Simulation summary

Within r2SCAN, Ca3Zr2NbN6 in C2/m is found to have an electric field gradient Vzz at Zr of 1.98 ×10²¹ V/m², a Zr-site field-gradient asymmetry parameter of 0.06, an unsigned quadrupole coupling constant (QCC) of Zr of 8.41 MHz, a highest Zr NQR frequency of 2.52 MHz, an electric field gradient Vzz at Nb of 0.30 ×10²¹ V/m² and a Nb-site field-gradient asymmetry parameter of 0.58.
Within r²SCAN+rVV10, C11H9F2NO2 in P-1 is found to have an electric field gradient Vzz at N of -5.86 ×10²¹ V/m², a N-site field-gradient asymmetry parameter of 0.36, an unsigned quadrupole coupling constant (QCC) of N of 2.89 MHz and a highest N NQR frequency of 2.43 MHz.